Simulation summary

We ran r2SCAN+rVV10 on the reaction Hf(NMe2)4 → Hf(NMe2)3* + NMe2* (Hf(NMe2)4 = tetrakis(dimethylamido)hafnium) at a full inhibitor layer of butanoic acid (bound by nPrCOOH → C4H7O2* + ½ H2; 6.1 per nm²), less one molecule per cell, on clean (111) facet of Cu (1.48 nm² surface unit cell) (remark: a surface atom is drawn up, over an unknown barrier; an unconfirmed saddle; the inhibitors move aside, over an unknown barrier) and found that its Bader charge of the reacting Cu atom at the transition state is 0.77 e, its Bader charge of the reacting Hf atom at the transition state is 2.34 e and its Bader charge of the reacting N atom at the transition state is -1.12 e.